{"compound": "Fr₂NiF₆", "space_group": "Fm-3m", "method": "hybrid DFT (HSE06)", "mean electron effective mass [electron masses]": 5.01}
{"compound": "CS₂ (carbon disulfide)", "space_group": "Pnma", "method": "r²SCAN+D3(BJ)", "remark": "doubtful", "mean electron effective mass [electron masses]": 1.45}
{"compound": "LiZrIrSi", "space_group": "F-43m", "method": "DFT-LDA", "mean electron effective mass [electron masses]": 0.42}
{"compound": "Be3Cd3SeTe5", "space_group": "P3m1", "method": "DFT (r2SCAN)", "mean electron effective mass [electron masses]": 0.18}
{"compound": "PbAl₂ZrO₆", "space_group": "P4/mmm", "method": "mBJ", "remark": "doubtful", "mean electron effective mass [electron masses]": 0.92}
{"compound": "LiNbO3-type magnesium titanate", "space_group": "R3c", "system": "under uniaxial strain of +0.75% in the [1-100] direction", "method": "hybrid DFT (HSE06)", "remark": "doubtful: two programs disagree under PBEsol", "mean electron effective mass [electron masses]": 1.72}
{"compound": "MgAg₂SiTe₄", "space_group": "I-42m", "method": "DFT-LDA", "mean electron effective mass [electron masses]": 0.09}
{"compound": "SrPb₂Te₃", "space_group": "P-3m1", "method": "r²SCAN+rVV10", "mean electron effective mass [electron masses]": 0.20}